Calculated properties

Li₂Yb₈O₉ (R3̄m)
functional: DFT (r2SCAN)
volume per atom: 13 Å^3/atom

K2Be5H12 (P1), no spin
functional: DFT (r2SCAN)
volume per atom: 10 Å^3/atom